Calculated properties

Task: estimate the r²SCAN result for BaHf2O5 (space group Cmmm, #65).
Answer: ΔH_f -3.61 eV atom⁻¹